Simulation summary

| crystal | system | functional | remark | forward activation barrier starting from the adsorbed reactant [eV] | relative energy of the transition state, with the separated reactants as zero [eV] | Ea,rev (from the adsorbed products) [eV] | overall barrier height with desorption, max(Ej − Ei) for state j after state i [eV] |
|---|---|---|---|---|---|---|---|
| HfF4(100) | ligand transfer F* + Si(CH3)3(NMe2) → NMe2* + SiF(CH3)3, which hands NMe2 to a top Hf atom (originally bonded to 6 F), 1.52 nm² cell | RPBE//r2SCAN+rVV10 | r2SCAN+rVV10 missed its lab check on barriers; a lower path may exist | 1.18 | 1.44 | 0.79 | 1.44 |